DFT results

1. bare RuAl(110), Co atom (in C10H9Co2O4; bonded to 4 C and Co, and to 2 Al and Ru of the surface) of reacted dicobalt hexacarbonyl tert-butylacetylene (split into C10H9Co2O4 (on Al and Ru), 2 × CO (on Ru) and H (on Ru)), coverage 1.00 per nm²: r2SCAN on r2SCAN+rVV10 geometries (remark: other products may be lower) ground-state q_Bader(Co) 0.14 e, Bader charge on Co in the core-hole state, including the charge of the hole 0.10 e, core-hole-induced increase in the adsorbate's Bader electron count (overestimates CT) 0.88
2. bare Ru(0001), reaction [C3H7O]* + HfCl4 → Cl* + [C3H7O]HfCl3 at a full inhibitor layer of isopropanol (bound by iPrOH → C3H7O* + ½ H2; 3.8 per nm²), 1.57 nm² cell, gas at 10 Pa: transition-state theory on optB88-vdW//r2SCAN+rVV10 (remark: not checked against measurements; from a constrained structure, not a true saddle; the top may be a constrained point on the way into the layer; with estimated vibrations) log10(k/s⁻¹) from the adsorbed state at 250 °C 5.7
3. the gas-phase ion-pair formation e⁻ + AlBr3(py) → AlBr3⁻ + pyridine⁺ + e⁻, py: pyridine: ωB97M-V//ωB97X-D3(BJ) (remark: not checked against measurements) minimum energy thermochemically required for the reaction at 0 K 9.39 eV
4. amorphous InGaZnO4, In atom (neighbours O at 2.07, 2.13, 2.14, 2.17 and 2.34 Å; nearest metal Ga at 3.28 Å; 5.01 Å from the defect) at an O vacancy (charge +1; the missing O was bonded to 1 In and 3 Zn; nearest metals Zn at 1.9 Å, Zn at 2.1 Å, In at 2.1 Å, Zn at 2.5 Å and Ga at 3.3 Å): r2SCAN (remark: a learned potential made the glass; it may ionize in a larger cell; this form is never the stable one in HSE06) s-orbital spin population in the atom's PAW sphere 0.005 electrons, atomic p spin population (PAW sphere) 0.002 electrons, net spin of d character in the atom's projector augmented-wave sphere 0.000 electrons
5. β-Ga2O3, Ni-on-Ga substitution, charge -1, spin 1, on the Ga site with 6 O at a mean 2.00 Å, about Cs symmetry, nucleus: Ga with 6 O at 1.90 to 2.12 Å, 3.02 Å from the atom with the most spin, mean of 2 alike: HSE06 (remark: the isotropic part lacks core polarization) smallest-magnitude principal value of the ⁶⁹Ga hyperfine tensor -5.28 MHz, ⁶⁹Ga principal hyperfine coupling constant (second largest in magnitude) -6.55 MHz, largest-magnitude principal value of the ⁶⁹Ga hyperfine tensor -7.08 MHz
6. O⁻ production by DEA to gas-phase FeOCl2 with FeCl2 as the neutral fragment: ωB97M-V//ωB97X-D3(BJ) (remark: not checked against measurements; unsure, as CCSD(T) disagrees) minimum energy thermochemically required for the reaction at 0 K 0.34 eV
7. NH2/NH-terminated amorphous Si3N4 (4.3 NH2/nm², 4.3 NH/nm²), reaction [CHO2]* + Ru(EtCp)2 → EtCp* + [CHO2]Ru(EtCp) (Ru(EtCp)2 = bis(ethylcyclopentadienyl)ruthenium) at a full inhibitor layer of HCOOH (bound by HCOOH + NH2* → CHO2* + NH3; 4.3 per nm²), less one molecule per cell,, 1.16 nm² periodic slab model: ωB97M-V//r2SCAN+rVV10 (remark: not checked against measurements; a higher saddle may lie on the way; from a constrained structure, not a true saddle; its edge-sharing tetrahedra may be unusually reactive; one patch of a glass that a learned potential made; the slab has a lower form) transition-state energy referenced to the reactants at infinite separation 3.32 eV
8. polar orthorhombic (Pca21) ZrO2 with Ce on 6.25% of the cation sites, (001) film at +3% biaxial strain, one quasi-random Zr30Ce2O64 cell, single domain, axis 1 the long one and 3 along the polarization as counted from fluorite: r2SCAN+rVV10 (remark: not checked against measurements) stiffness coefficient C11 152 GPa, stiffness coefficient C22 330 GPa, stiffness coefficient C33 320 GPa, stiffness coefficient C23 99 GPa, stiffness coefficient C13 44 GPa, stiffness coefficient C12 27 GPa
9. CF2C(O)CC(CF3)O* dissociation into CF3C(O)CCO* and CF2* on Ir(211): r2SCAN+rVV10//rev-vdW-DF2 (remark: the same calculation in rev-vdW-DF2 missed its lab check) activation barrier relative to the adsorbed reactant 0.68 eV
10. five-coordinate site of α-AlF3(01-12), ligand transfer F* + HCOOH → HCOO* + HF, which hands HCOO to a top Al atom (originally bonded to 5 F), in-plane supercell area: 1.92 nm2: transition-state theory on r2SCAN+rVV10 (remark: this method missed its lab check on barriers; a lower path may exist) log10(k/s⁻¹) from the adsorbed state at 150 °C -7.5, log10(k/s⁻¹) from the adsorbed state at 250 °C -3.7, log10(k/s⁻¹) from the adsorbed state at 350 °C -1.1
11. free-standing (101) slab of polar orthorhombic (Pca21) HfO2 with 8 cation layers, P ∥ c, F⁻(ads) on the P+ face and substitutional F_O on the P− face, 1 of each per 36 Å² cell: r2SCAN+rVV10 (remark: not checked against measurements) surface energy γ (mean of both faces, relative to the crystal and free HF and H2O at 0 K) 1.4 J m⁻², excess energy over the bulk monoclinic (P21/c) polymorph and free HF and H2O molecules at 0 K 435.3 meV per cation, total energy of the corresponding bulk phase relative to the bulk m-phase (P21/c) 44.8 meV per cation, surface charge-pair formation energy E_f with respect to the clean film (per pair, HF in, H2O out, favorable if negative) -4.518 eV, vacuum-level shift on going from the negatively to the positively polarised face -0.61 eV, Δ(E_vac − E_VBM) relative to the bare film (bulk VBM, mean of the two faces) 0.60 eV
12. amorphous In-Zn oxide (In:Zn = 1:3), In atom (bonded to 6 O at 2.13 to 2.25 Å), defect-free, quenched sample 1: r2SCAN (remark: such values missed their lab check, which had only other elements; a learned potential made the glass) C_Q (e²qQ/h) of ¹¹⁵In 65 MHz, electric field gradient asymmetry parameter 0.88
13. gaseous InMe(CF3), name: methyl(trifluoromethyl)indium: binary-encounter-Bethe (BEB) theory on Hartree-Fock orbitals with an ωB97M-V threshold (remark: not checked against measurements) total ionisation cross section σ_ion for 8 eV electrons 0.0171 Å², total ionisation cross section σ_ion for 10 eV electrons 0.295 Å², total ionisation cross section σ_ion for 12 eV electrons 0.665 Å², total ionisation cross section σ_ion for 15 eV electrons 1.30 Å², total ionisation cross section σ_ion for 20 eV electrons 2.93 Å², total ionisation cross section σ_ion for 30 eV electrons 6.03 Å²
14. an isolated pair of neutral H and Hf atoms, lowest electronic state found, relative to the separate atoms: scalar-relativistic MP2 (remark: not checked against measurements; lacks spin-orbit coupling, which matters here) energy relative to the separated atoms at R = 1 Å 8.340 eV, energy relative to the separated atoms at R = 1.1 Å 4.373 eV, energy relative to the separated atoms at R = 1.2 Å 1.789 eV, energy relative to the separated atoms at R = 1.3 Å 0.099 eV, energy relative to the separated atoms at R = 1.4 Å -0.993 eV
15. gas-phase reaction [AlMe2(SMe)]2 → 2 AlMe2(SMe): a collision-limit estimate on ωB97M(2)//PBE0-D3(BJ) (remark: not checked against measurements) log10 k_∞ (s⁻¹), upper bound, 200 °C 2.2, log10 k_∞ (s⁻¹), upper bound, 300 °C 5.5, log10 k_∞ (s⁻¹), upper bound, 400 °C 7.7
16. Si(111):H with a single H on every topmost Si atom, Mo atom (in Cl2HMoO2; bonded to 2 O, H and 2 Cl, and to Si of the surface) of reacted MoO2Cl2 (split into Cl2MoO (on H and Si) and O (on Si)), adsorbate coverage of 0.87 per nm²: PBEsol ΔSCF on r2SCAN+rVV10 geometries (remark: its lab check passed, but had no case like this; its calibration, in a metal, may not carry over; other products may be lower; less sure, as electrons probably drifted into a level that the hole pulls down; less sure for a transition metal in a compound) molybdenum 3d5/2 ionisation energy referred to the adsorbate-free surface's vacuum level after calibration against a single measured line 234.45 eV
17. unsupported (100) nanosheet comprising 6 cationic layers of antipolar Pbca-Hf0.5Zr0.5O2, Miller indices referred to a 10.0 × 5.2 × 5.1 Å cell, alternating Hf and Zr planes, under +3% biaxial strain, clean surfaces: r2SCAN+rVV10 (remark: not checked against measurements) average cation Bader charge in cation layer 1 from the surface (averaged over both surfaces) 2.57 e, average cation Bader charge in cation layer 2 from the surface (averaged over both surfaces) 2.66 e, average cation Bader charge in cation layer 3 from the surface (averaged over both surfaces) 2.67 e
18. α-GeSe, As-on-Ge substitution: DD-RSH-CAM (remark: this method missed its lab check) (+/-) charge transition level above the VBM 0.93 eV, (+/-) charge transition level below the CBM 0.37 eV
19. P21/c Hf0.5Zr0.5O2, epitaxial constraint: polar phase (101), biaxial strain -2%, orientation of lowest energy for this phase, 1 SQS, Hf16Zr16O64: PBEsol (remark: not checked against measurements; the monoclinic phase is strongly distorted) shortest axis of the pseudocubic unit cell 4.934 Å, b_pc (a_pc ≤ b_pc ≤ c_pc) 5.191 Å, longest pseudocubic lattice constant 5.471 Å
20. amorphous Ga-Zn mixed oxide with a molar Ga-to-Zn ratio of 1:5, O atom (bonded to 4 Zn; 2.87 Å from the defect) (the lower in shift of 2 such) at an O vacancy holding two H (charge +2; as one H on metal and a hydroxyl; the missing O was bonded to 2 Ga and 1 Zn; nearest metals Ga at 1.4 Å, Zn at 1.9 Å, Ga at 2.3 Å, Zn at 3.6 Å and Zn at 3.6 Å): r2SCAN (remark: not checked against measurements; a learned potential made the glass; includes a lasting rearrangement of the glass; without the cell's charged background, about 0.2 eV higher per unit of positive charge; with the core hole its sign may differ) initial-state O 1s core-level binding energy shift relative to the O average in the defect-free film 0.09 eV, initial-state oxygen 1s core-electron binding energy minus that of the same atom without the defect 0.03 eV
21. gas-phase electron–ScCl3(PH3) collision process yielding the ScCl2(PH3)⁺ fragment ion, a neutral Cl atom and 2 free electrons: CCSD(T)//ωB97X-D3(BJ) (remark: not checked against measurements) minimum energy thermochemically required for the reaction at 0 K 11.62 eV
22. isolated system of one neutral tellurium atom and one neutral bismuth atom, head-on impact, CM-frame energies, lowest electronic state obtained: scalar-relativistic Hartree-Fock (remark: not checked against measurements; lacks spin-orbit coupling, which matters here) minimum approach distance at an energy of 1 eV 2.292 Å, minimum approach distance at an energy of 3 eV 2.150 Å, minimum approach distance at an energy of 10 eV 1.909 Å, minimum approach distance at an energy of 30 eV 1.641 Å, minimum approach distance at an energy of 100 eV 1.327 Å
23. cyclo[C(CCH2)CHCH(O)CHCHCH] adsorbed on Mo(111): rev-vdW-DF2 d(C_ads–Mo_surf), shortest 2.23 Å, d(O_ads–Mo_surf), shortest 2.13 Å, maximum C-C bond length within the adsorbate 1.50 Å, adsorbate C–O bond length 1.47 Å
24. single Cu adatom at an Zn-substituted B-type step of Cu(111), with every second edge atom replaced by Zn: transition-state theory on PBEsol with r2SCAN+rVV10's prefactor (remark: the same calculation in r2SCAN+rVV10 missed its lab check on barriers; the added element's arrangement is assumed) step-edge diffusion hop rate per path along the lower side of the step at 25 °C 810000 s⁻¹, step-edge diffusion hop rate per path along the lower side of the step at 100 °C 1.6e+07 s⁻¹, step-edge diffusion hop rate per path along the lower side of the step at 250 °C 4.9e+08 s⁻¹, step-edge diffusion hop rate per path along the lower side of the step at 400 °C 3.3e+09 s⁻¹